crystal	symmetry	functional	result
monoclinic Tl₃LaNd₂Te₆	C2/m	r²SCAN+rVV10	electron density of states mass 2.0 m_e; effective density of conduction states at 300 K 7.1e+19 per cm³; distance to the next conduction band 0.18 eV; hole mass 0.25 m_e; hole density of states mass 0.24 m_e; effective density of valence states at 300 K 3e+18 per cm³
monoclinic CaLa₂YBi₄	P2/m	r²SCAN+rVV10	states at the Fermi level 0.47 per eV per atom
Sc2AuAl	Amm2	DFT-r2SCAN	width of hyperbolic range 0.00 eV; mean interband ε2 from 800 to 2500 nm 37
HfNI	R-3m	r²SCAN+rVV10 shifted to the HSE06 gap	calculated onset above band gap 1.44 eV; onset of direct absorption at 10 per μm 3.46 eV; direct absorption at 589 nm 0.00 per μm; efficiency of an ideal solar cell 0.5 μm thick by direct absorption 1.5 %
PaInPb2	P4/mmm	DFT-r2SCAN	magnetic moment 0.00 μB per atom
cubic TaNb₆Sb	Pm-3	DFT-r2SCAN	mean Bader basin volume (Ta) 19.8 Å³; mean Bader basin volume (Nb) 17.3 Å³; mean Bader basin volume (Sb) 23.9 Å³
tetragonal Ti₄Cu₃Au	P4mm	DFT-r2SCAN	formation energy -0.22 eV per atom
monoclinic Mn₂AsPO₇	Cm	r²SCAN+U shifted to the HSE06 gap	refractive index at long wavelengths 1.75; electronic permittivity 3.05; refractive index at 589 nm 1.77; birefringence at long wavelengths 0.027; birefringence at 589 nm 0.029; Abbe number 49
trigonal KNaHfCl₆	P-31c	r²SCAN+rVV10	volume 28.8 Å³ per atom
monoclinic Zn₃GaAl	C2/m	DFT-r2SCAN	quadrupole coupling size (Al) 3.96 MHz; highest NQR line (Al) 1.10 MHz
rhombohedral BaPtSn₂	R-3m	DFT-r2SCAN	interband ε2 (0.5 eV) 12; interband ε2 (0.75 eV) 9.4; interband ε2 (1 eV) 19; interband ε2 (1.25 eV) 21; interband ε2 (1.5 eV) 16; interband ε2 (2 eV) 8.9
Zr3Ni2PtZn3	P-62m	DFT-r2SCAN	formation energy -0.58 eV per atom